According to r²SCAN+rVV10, Sc2Nb3Ge3 [Amm2] has a shear modulus of elasticity of 83 GPa and a modulus of elasticity of 209 GPa.
At the r²SCAN level, Zr3TaSi2 [Fmm2] shows a shear modulus of elasticity of 110 GPa and a modulus of elasticity of 266 GPa.
At the r²SCAN level, Na2Ni2C12O12·2H2O [P21/c] shows a shear modulus of elasticity of 25 GPa and a modulus of elasticity of 64 GPa.
According to r²SCAN+rVV10, SnV2O6 [P-31m] has a shear modulus of elasticity of 115 GPa and a modulus of elasticity of 297 GPa.
At the r²SCAN+rVV10 level, Zr5Ga2C3 [R-3m] shows a shear modulus of elasticity of 107 GPa and a modulus of elasticity of 258 GPa.
At the r²SCAN level, LuPt2Ge [Cmcm] shows a shear modulus of elasticity of 64 GPa and a modulus of elasticity of 170 GPa.
At the r²SCAN+rVV10 level, Hg2NpO4 [P-1] shows a shear modulus of elasticity of 20 GPa and a modulus of elasticity of 52 GPa.
At the r²SCAN level, Sr2PdGe3 [Fmmm] shows a shear modulus of elasticity of 38 GPa and a modulus of elasticity of 94 GPa.
At the r²SCAN+rVV10 level, V3Si2O8 [P21/c] shows a shear modulus of elasticity of 70 GPa and a modulus of elasticity of 180 GPa.
According to r²SCAN+rVV10, Ag2HgSnTeSe3 [Cm] has a shear modulus of elasticity of 12 GPa and a modulus of elasticity of 32 GPa.
At the r²SCAN level, Rh2Pt7 [P-31m] shows a shear modulus of elasticity of 89 GPa and a modulus of elasticity of 239 GPa.
At the GGA-PBEsol level, MnCoAl2 [I4/mmm] shows a shear modulus of elasticity of 86 GPa and a modulus of elasticity of 217 GPa.
At the r²SCAN level, Ti2FeIrSb2 [R3m] shows a shear modulus of elasticity of 64 GPa and a modulus of elasticity of 165 GPa.
According to r²SCAN, Sc2GeTe4 [R-3m] has a shear modulus of elasticity of 16 GPa and a modulus of elasticity of 40 GPa.
At the r²SCAN level, NdZrSb [I4/mmm] shows a shear modulus of elasticity of 40 GPa and a modulus of elasticity of 102 GPa.
According to r²SCAN, Pt15VSe16 [Fmm2] has a shear modulus of elasticity of 24 GPa and a modulus of elasticity of 66 GPa.